| Crystal | System | Functional | Remark | Result |
|---|---|---|---|---|
| two-atom system of uncharged Cr and Pb in free space | lowest state found, V(r)/(Z_1Z_2e²/4πε_0r) | scalar-relativistic r2SCAN | not checked against measurements; lacks spin-orbit coupling, which matters here | φ(r = 1 Å) 0.00674; φ(r = 1.1 Å) 0.00496; φ(r = 1.2 Å) 0.00364; φ(r = 1.3 Å) 0.00264; φ(r = 1.4 Å) 0.00189; φ(r = 1.5 Å) 0.00132 |
| two-atom system of uncharged Ar and Mn in free space | lowest state found, V(r)/(Z_1Z_2e²/4πε_0r) | scalar-relativistic r2SCAN | not checked against measurements | φ(r = 1.8 Å) 0.00102; φ(r = 2 Å) 0.000585; φ(r = 2.2 Å) 0.000367; φ(r = 2.4 Å) 0.000247; φ(r = 2.6 Å) 0.000173; φ(r = 2.8 Å) 0.000122 |
| two-atom system of uncharged S and Ni in free space | lowest state found, V(r)/(Z_1Z_2e²/4πε_0r) | scalar-relativistic r2SCAN | not checked against measurements | φ(r = 1.8 Å) -0.00104 |
| two-atom system of uncharged Al and Sb in free space | lowest state found, V(r)/(Z_1Z_2e²/4πε_0r) | scalar-relativistic r2SCAN | not checked against measurements | φ(r = 2 Å) 3.71e-05; φ(r = 2.2 Å) -0.000302; φ(r = 2.4 Å) -0.000470 |
| two-atom system of uncharged Sc and In in free space | lowest state found, V(r)/(Z_1Z_2e²/4πε_0r) | scalar-relativistic r2SCAN | not checked against measurements | φ(r = 2.2 Å) 7.33e-05; φ(r = 2.4 Å) -0.000111; φ(r = 2.6 Å) -0.000215 |
| two-atom system of uncharged N and Re in free space | lowest state found, V(r)/(Z_1Z_2e²/4πε_0r) | scalar-relativistic r2SCAN | not checked against measurements; lacks spin-orbit coupling, which matters here | φ(r = 1.4 Å) -0.000537; φ(r = 1.5 Å) -0.000958 |
| two-atom system of uncharged Cl and Pd in free space | lowest state found, V(r)/(Z_1Z_2e²/4πε_0r) | scalar-relativistic r2SCAN | not checked against measurements | φ(r = 2 Å) -0.000493 |
| an isolated pair of neutral Ne and Sb atoms | lowest electronic state found, the interaction energy over the bare nuclei's repulsion | scalar-relativistic r2SCAN | not checked against measurements | φ(r = 1.8 Å) 0.000976; φ(r = 2 Å) 0.000667; φ(r = 2.2 Å) 0.000408; φ(r = 2.4 Å) 0.000243; φ(r = 2.6 Å) 0.000141; φ(r = 2.8 Å) 7.88e-05 |
| an isolated pair of neutral Cl and Re atoms | lowest electronic state found, the interaction energy over the bare nuclei's repulsion | scalar-relativistic r2SCAN | not checked against measurements; lacks spin-orbit coupling, which matters here | φ(r = 1 Å) 0.00716; φ(r = 1.1 Å) 0.00496; φ(r = 1.2 Å) 0.00339; φ(r = 1.3 Å) 0.00229; φ(r = 1.4 Å) 0.00150; φ(r = 1.5 Å) 0.000914 |
| an isolated pair of neutral Mg and In atoms | lowest electronic state found, the interaction energy over the bare nuclei's repulsion | scalar-relativistic r2SCAN | not checked against measurements | φ(r = 0.2 Å) 0.249; φ(r = 0.25 Å) 0.192; φ(r = 0.3 Å) 0.152; φ(r = 0.35 Å) 0.124; φ(r = 0.4 Å) 0.101; φ(r = 0.45 Å) 0.0816 |
| two-atom system of uncharged Cs and La in free space | lowest state found, V(r)/(Z_1Z_2e²/4πε_0r) | scalar-relativistic r2SCAN | not checked against measurements; r2SCAN's free La atom has a configuration that isn't the lowest in CCSD(T) | φ(r = 3.25 Å) -3.57e-05 |
| two-atom system of uncharged Ca and Mn in free space | lowest state found, V(r)/(Z_1Z_2e²/4πε_0r) | scalar-relativistic r2SCAN | not checked against measurements | φ(r = 0.5 Å) 0.0668; φ(r = 0.6 Å) 0.0444; φ(r = 0.7 Å) 0.0281; φ(r = 0.8 Å) 0.0185; φ(r = 0.9 Å) 0.0129; φ(r = 1 Å) 0.00901 |
| two-atom system of uncharged Ca and Se in free space | lowest state found, V(r)/(Z_1Z_2e²/4πε_0r) | scalar-relativistic r2SCAN | not checked against measurements | φ(r = 2 Å) -0.000350; φ(r = 2.2 Å) -0.000741 |
| two-atom system of uncharged B and Br in free space | lowest state found, V(r)/(Z_1Z_2e²/4πε_0r) | scalar-relativistic r2SCAN | not checked against measurements | φ(r = 0.125 Å) 0.415; φ(r = 0.15 Å) 0.359; φ(r = 0.2 Å) 0.274; φ(r = 0.25 Å) 0.217; φ(r = 0.3 Å) 0.178; φ(r = 0.35 Å) 0.147 |
| two-atom system of uncharged H and Sr in free space | lowest state found, V(r)/(Z_1Z_2e²/4πε_0r) | scalar-relativistic r2SCAN | not checked against measurements | φ(r = 1.2 Å) 0.0102; φ(r = 1.3 Å) 0.00625; φ(r = 1.4 Å) 0.00291; φ(r = 1.5 Å) 0.000117; φ(r = 1.6 Å) -0.00218 |
| two-atom system of uncharged Ti and Br in free space | lowest state found, V(r)/(Z_1Z_2e²/4πε_0r) | scalar-relativistic r2SCAN | not checked against measurements | φ(r = 0.25 Å) 0.186; φ(r = 0.3 Å) 0.146; φ(r = 0.35 Å) 0.118; φ(r = 0.4 Å) 0.0943; φ(r = 0.45 Å) 0.0742; φ(r = 0.5 Å) 0.0594 |
| two-atom system of uncharged C and Mn in free space | lowest state found, V(r)/(Z_1Z_2e²/4πε_0r) | scalar-relativistic r2SCAN | not checked against measurements | φ(r = 0.1 Å) 0.498; φ(r = 0.125 Å) 0.435; φ(r = 0.15 Å) 0.382; φ(r = 0.2 Å) 0.294; φ(r = 0.25 Å) 0.227; φ(r = 0.3 Å) 0.178 |
| two-atom system of uncharged Zn and Xe in free space | lowest state found, V(r)/(Z_1Z_2e²/4πε_0r) | scalar-relativistic r2SCAN | not checked against measurements | φ(r = 3.5 Å) 8.55e-06; φ(r = 3.75 Å) 3.24e-06 |
| two-atom system of uncharged Rb and Sr in free space | lowest state found, V(r)/(Z_1Z_2e²/4πε_0r) | scalar-relativistic r2SCAN | not checked against measurements | φ(r = 2.2 Å) 0.000537; φ(r = 2.4 Å) 0.000362; φ(r = 2.6 Å) 0.000256; φ(r = 2.8 Å) 0.000187; φ(r = 3 Å) 0.000138; φ(r = 3.25 Å) 9.67e-05 |
| two-atom system of uncharged F and Bi in free space | lowest state found, V(r)/(Z_1Z_2e²/4πε_0r) | scalar-relativistic r2SCAN | not checked against measurements | φ(r = 0.6 Å) 0.0367; φ(r = 0.7 Å) 0.0251; φ(r = 0.8 Å) 0.0175 |
| two-atom system of uncharged He and Bi in free space | lowest state found, V(r)/(Z_1Z_2e²/4πε_0r) | scalar-relativistic r2SCAN | not checked against measurements; lacks spin-orbit coupling, which matters here | φ(r = 1.2 Å) 0.00664; φ(r = 1.3 Å) 0.00495; φ(r = 1.4 Å) 0.00377; φ(r = 1.5 Å) 0.00295; φ(r = 1.6 Å) 0.00240; φ(r = 1.8 Å) 0.00180 |
| two-atom system of uncharged Mn and Ga in free space | lowest state found, V(r)/(Z_1Z_2e²/4πε_0r) | scalar-relativistic r2SCAN | not checked against measurements | φ(r = 0.25 Å) 0.185; φ(r = 0.3 Å) 0.144; φ(r = 0.35 Å) 0.115; φ(r = 0.4 Å) 0.0914; φ(r = 0.45 Å) 0.0707; φ(r = 0.5 Å) 0.0553 |
| an isolated pair of neutral Li and Sc atoms | lowest electronic state found, the interaction energy over the bare nuclei's repulsion | scalar-relativistic r2SCAN | not checked against measurements | φ(r = 0.7 Å) 0.0584; φ(r = 0.8 Å) 0.0440; φ(r = 0.9 Å) 0.0323; φ(r = 1 Å) 0.0232; φ(r = 1.1 Å) 0.0165; φ(r = 1.2 Å) 0.0118 |
| two-atom system of uncharged Ru and Ag in free space | lowest state found, V(r)/(Z_1Z_2e²/4πε_0r) | scalar-relativistic r2SCAN | not checked against measurements | φ(r = 0.35 Å) 0.0968; φ(r = 0.4 Å) 0.0758; φ(r = 0.45 Å) 0.0608; φ(r = 0.5 Å) 0.0498; φ(r = 0.6 Å) 0.0342; φ(r = 0.7 Å) 0.0231 |
| an isolated pair of neutral H and Cs atoms | lowest electronic state found, the interaction energy over the bare nuclei's repulsion | scalar-relativistic r2SCAN | not checked against measurements | φ(r = 0.25 Å) 0.232; φ(r = 0.3 Å) 0.188; φ(r = 0.35 Å) 0.154; φ(r = 0.4 Å) 0.128; φ(r = 0.45 Å) 0.108; φ(r = 0.5 Å) 0.0929 |
| two-atom system of uncharged Si and Pt in free space | lowest state found, V(r)/(Z_1Z_2e²/4πε_0r) | scalar-relativistic r2SCAN | not checked against measurements | φ(r = 0.25 Å) 0.162; φ(r = 0.3 Å) 0.124; φ(r = 0.35 Å) 0.0973; φ(r = 0.4 Å) 0.0774; φ(r = 0.45 Å) 0.0618; φ(r = 0.5 Å) 0.0497 |
| two-atom system of uncharged Sc and Re in free space | lowest state found, V(r)/(Z_1Z_2e²/4πε_0r) | scalar-relativistic r2SCAN | not checked against measurements | φ(r = 0.3 Å) 0.118; φ(r = 0.35 Å) 0.0917; φ(r = 0.4 Å) 0.0718; φ(r = 0.45 Å) 0.0565; φ(r = 0.5 Å) 0.0450; φ(r = 0.6 Å) 0.0296 |
| two-atom system of uncharged O and Ru in free space | lowest state found, V(r)/(Z_1Z_2e²/4πε_0r) | scalar-relativistic r2SCAN | not checked against measurements | φ(r = 0.45 Å) 0.0849; φ(r = 0.5 Å) 0.0699; φ(r = 0.6 Å) 0.0457; φ(r = 0.7 Å) 0.0287; φ(r = 0.8 Å) 0.0178; φ(r = 0.9 Å) 0.0109 |
| two-atom system of uncharged B and Pb in free space | lowest state found, V(r)/(Z_1Z_2e²/4πε_0r) | scalar-relativistic r2SCAN | not checked against measurements; lacks spin-orbit coupling, which matters here | φ(r = 1.4 Å) 0.00207; φ(r = 1.5 Å) 0.00122; φ(r = 1.6 Å) 0.000581; φ(r = 1.8 Å) -0.000247; φ(r = 2 Å) -0.000781 |
| two-atom system of uncharged Be and Re in free space | lowest state found, V(r)/(Z_1Z_2e²/4πε_0r) | scalar-relativistic r2SCAN | not checked against measurements; lacks spin-orbit coupling, which matters here | φ(r = 0.7 Å) 0.0258; φ(r = 0.8 Å) 0.0177; φ(r = 0.9 Å) 0.0121; φ(r = 1 Å) 0.00839; φ(r = 1.1 Å) 0.00576; φ(r = 1.2 Å) 0.00392 |
| two-atom system of uncharged Se and Kr in free space | lowest state found, V(r)/(Z_1Z_2e²/4πε_0r) | scalar-relativistic r2SCAN | not checked against measurements | φ(r = 0.7 Å) 0.0245; φ(r = 0.8 Å) 0.0169; φ(r = 0.9 Å) 0.0121; φ(r = 1 Å) 0.00892; φ(r = 1.1 Å) 0.00658; φ(r = 1.2 Å) 0.00483 |
| an isolated pair of neutral P and S atoms | lowest electronic state found, the interaction energy over the bare nuclei's repulsion | scalar-relativistic r2SCAN | not checked against measurements | φ(r = 0.125 Å) 0.434; φ(r = 0.15 Å) 0.380; φ(r = 0.2 Å) 0.294; φ(r = 0.25 Å) 0.231; φ(r = 0.3 Å) 0.187; φ(r = 0.35 Å) 0.158 |